MgIn2SnN4 (space group Pmn21), (010) surface; r2SCAN+rVV10; adsorption energy of whole H2O in the try's functional: -0.87 eV